{"compound": "Ag2GaAlO4", "space_group": "#7", "method": "HSE06@PBE", "calculated band gap [eV]": 1.99}
{"compound": "In3GaAs3Sb", "space_group": "#25", "system": "in the In3GaP3Sb lattice", "method": "PBEsol", "calculated band gap [eV]": 0.00}
{"compound": "MoFeB", "space_group": "#189", "system": "in the NbFeB lattice", "method": "revPBE", "calculated band gap [eV]": 0.00}
{"compound": "NaLiTa2O6", "space_group": "#146", "method": "HSE06@PBE", "calculated band gap [eV]": 5.17}
{"compound": "In2BSb3", "space_group": "#164", "method": "r²SCAN", "calculated band gap [eV]": 0.00}
{"compound": "Ag3AuS2", "space_group": "#72", "method": "HSE06", "remark": "doubtful: the step to a band edge, which was taken from another method's bands, may not hold here", "calculated band gap [eV]": 0.80}
{"compound": "Al2AsSb", "space_group": "Pmn21", "method": "PBEsol", "calculated band gap [eV]": 0.75}
{"compound": "Mg3CdF8", "space_group": "#47", "method": "r2SCAN0", "calculated band gap [eV]": 8.36}
{"compound": "HfZr2S5Se", "space_group": "#156", "system": "strained +6.75% in shear between [1-100] and [11-20]", "method": "PBE", "calculated band gap [eV]": 0.00}
{"compound": "19H-SiC", "system": "(10-10) biaxial strain, ε = -1%", "method": "PBE", "calculated band gap [eV]": 1.88, "experiment": "unstrained SiC (3C): band gap 2.3 eV (indirect; same value listed for 0 K and room temperature)"}
{"compound": "Ag5CuSn2", "space_group": "Pm", "system": "+1% biaxial strain in the (001) plane", "method": "PBE", "calculated band gap [eV]": 0.00}
{"compound": "KNbO3", "space_group": "#38", "system": "(100) biaxial strain, ε = -1%", "method": "PBEsol", "calculated band gap [eV]": 1.78}
{"compound": "Zn2AsI", "space_group": "#160", "system": "(0001) biaxial strain, ε = +1%", "method": "HSE06@PBE", "calculated band gap [eV]": 1.18}
{"compound": "W2HfSi6", "space_group": "C2/m", "system": "on the lattice of W2MoSi6", "method": "PBE", "calculated band gap [eV]": 0.00}
{"compound": "Al5N3As2", "space_group": "#119", "method": "LAK", "calculated band gap [eV]": 0.35}
{"compound": "ZnGa2S4", "space_group": "#111", "method": "GLLB-SC", "calculated band gap [eV]": 3.62}